Calculated properties

compound, space group, functional, result
Cl8NpSn2, C2/m, r²SCAN+rVV10, Np-site μ_spin magnitude (incl. SOC) 2.70 μ_B; total spin magnetization with SOC 2.88 μB per formula unit
MnPt6Ta, P4/mmm, r2SCAN meta-GGA, Mn-site μ_spin magnitude (incl. SOC) 4.23 μ_B; Pt-site μ_spin magnitude (incl. SOC) 0.12 μ_B; total spin magnetization with SOC 4.97 μB per formula unit
K2BaNpS4, P2/m, r²SCAN+rVV10, Np-site μ_spin magnitude (incl. SOC) 2.80 μ_B; total spin magnetization with SOC 2.87 μB per formula unit
HfTiSi, P4/nmm, r2SCAN meta-GGA, Ti-site μ_spin magnitude (incl. SOC) 0.63 μ_B